First-principles data

Within HSE06, Co₄Hf₆Si₃Ge₃ [Amm2, no. 38] is found to have an atomic volume of 15 Å^3/atom.